Calculations on TeO2(110) (C2/c, #15) (O-terminated, with Te beneath, from the bulk band edges) with r²SCAN+rVV10 yield an ionization energy of 5.80 eV. Calculations on BiYO4(001) (P2/c, #13) (O-terminated, with O and YBi beneath, from the bulk band edges) with hybrid DFT (HSE06) yield an ionization energy of 7.87 eV. Calculations on SnPtS4(001) (P2/m, #10) (S-terminated, with S and PtSn beneath, from the bulk band edges) with hybrid DFT (HSE06) yield an ionization energy of 6.55 eV. Calculations on AgGeNbO5(110) (C2/c, #15) (O-terminated, with AgGeO beneath, from the bulk band edges) with hybrid DFT (HSE06) yield an ionization energy of 7.33 eV. Calculations on SnZnSb2(001) (I-42d, #122) (terminated by half a plane of Sb, with ZnSn beneath, from the bulk band edges) with r²SCAN+rVV10 yield an ionization energy of 4.64 eV. With hybrid DFT (HSE06), we obtain for cubic La2O3(110) (LaO2-terminated, with O beneath, from the bulk band edges) an ionization energy of 5.12 eV. With hybrid DFT (HSE06), we obtain for C16H20Cl2FeMnN6O2(010) (P-1, #2) (H-terminated, with N beneath, from the bulk band edges) an ionization energy of 5.99 eV. With DFT (r2SCAN), we obtain for CuBa2F6(110) (Cmce, #64) (F-terminated, with Ba beneath, from the bulk band edges) an ionization energy of 5.42 eV. Calculations on the (11-20) surface of Na2OsO4 (P-62m) (ending in 2 Na over 2 O, from the bulk band edges) with DFT (r2SCAN) yield an ionization energy of 3.48 eV. With DFT (r2SCAN), we obtain for Ir2NbScSb2(010) (Pmn2_1, #31) (ScSb-terminated, with Ir beneath, from the bulk band edges) an ionization energy of 3.91 eV. Calculations on AlAg2BS4(110) (I-4, #82) (S-terminated, with AgAl beneath, from the bulk band edges) with DFT (r2SCAN) yield an ionization energy of 6.04 eV. Calculations on HfAgYS4(001) (Imma, #74) (Ag-terminated, with 2 S beneath, from the bulk band edges) with DFT (r2SCAN) yield an ionization energy of 5.43 eV.